CsHgInSe2 (space group Cmme) | HSE (remark: doubtful: it includes the strain energy of another functional's geometry) | E_form: -0.51 eV atom⁻¹
AsIn3Te4Zn (space group P1) | r²SCAN | E_form: -0.47 eV atom⁻¹
InSSc3Te5 (space group Cm) | HSE (remark: doubtful: it includes the strain energy of another functional's geometry) | E_form: -1.25 eV atom⁻¹
ordered Ga0.5Al0.5P (space group Cm) | LAK (remark: doubtful: it includes the strain energy of another functional's geometry) | E_form: -0.66 eV atom⁻¹
O8Sr2Zr3 (space group C2/m) | DFT-LDA (remark: doubtful: it includes the strain energy of another functional's geometry) | E_form: -3.76 eV atom⁻¹
AgAu2Co3Cu2 (space group R3m) | r²SCAN (remark: doubtful: it includes the strain energy of another functional's geometry) | E_form: 0.19 eV atom⁻¹
NScSnTi (space group P-3m1) | GGA-PBEsol | E_form: -1.32 eV atom⁻¹
Fe8MnNiPt2 (space group Pmm2) | GGA-PBEsol (remark: doubtful) | E_form: -0.03 eV atom⁻¹
AlAuHfPd (space group F-43m) | SCAN | E_form: -0.84 eV atom⁻¹
ordered Hf0.75Zr0.25Ru (space group Fmmm) | r²SCAN | E_form: -0.83 eV atom⁻¹
Al2C2Mo5N (space group R-3m) | GGA-PBEsol | E_form: -0.17 eV atom⁻¹
Hf3Mn4Nb (space group Pmmm) | GGA-PBEsol | E_form: -0.17 eV atom⁻¹
A15 SbTi3 | GGA-PBEsol | E_form: -0.44 eV atom⁻¹
Re3Se2Te4 (space group P-6m2) | r²SCAN+rVV10 | E_form: 0.09 eV atom⁻¹
CFeGaMo (space group P-3m1) | PET-OMat-S (machine-learned potential) | E_form: -0.08 eV atom⁻¹
HfZr2S4Se2 (space group P-3m1) | rev-vdW-DF2 | E_form: -1.60 eV atom⁻¹
Ru2PtNiAl4 (space group P4mm) | HSE | E_form: -0.94 eV atom⁻¹
Mg3CdHgSeTe4 (space group Cm) | MACE-MPA-0 (machine-learned potential) | E_form: -0.71 eV atom⁻¹
Gd2O2Sc (space group I4/mmm) | GGA-PBEsol | E_form: -2.13 eV atom⁻¹
Au3CoNi12 (space group P4/mmm) | vdW-DF2 | E_form: 0.08 eV atom⁻¹
GeSSc4Te6 (space group P-3m1) | rev-vdW-DF2 | E_form: -1.10 eV atom⁻¹
InLuSe2 (space group R3m) | vdW-DF (remark: doubtful: it includes the strain energy of another functional's geometry) | E_form: -1.36 eV atom⁻¹
GaScO3 (space group Cmcm) | GGA-PBEsol | E_form: -2.74 eV atom⁻¹
CdMgS6Zn4 (space group P3m1) | PET-OMAD-S (machine-learned potential) | E_form: -0.87 eV atom⁻¹
Cd6SSeTe4 (space group P3m1) | MS0 (remark: doubtful: it includes the strain energy of another functional's geometry) | E_form: -0.49 eV atom⁻¹
Al2N8Sc3Y3 (space group R3m) | BEEF-vdW | E_form: -1.51 eV atom⁻¹
C10H10F6IN2P (space group C2/m) | SevenNet-0+D3(BJ) (machine-learned potential) | E_form: -0.67 eV atom⁻¹
Co2Cu4Al9 (space group P-3m1) | r²SCAN | E_form: -0.33 eV atom⁻¹
InTe2 (space group Cmcm) | DFT-LDA (remark: doubtful: it includes the strain energy of another functional's geometry) | E_form: -0.15 eV atom⁻¹
InGa2BSb4 (space group P-4m2) | GGA-PBEsol | E_form: 0.15 eV atom⁻¹
ordered Mg0.5Zn0.5Se (space group I-42d) | GGA-PBEsol | E_form: -0.93 eV atom⁻¹
Co3Fe2Ga (space group P-3m1) | r²SCAN (remark: doubtful: it includes the strain energy of another functional's geometry) | E_form: -0.26 eV atom⁻¹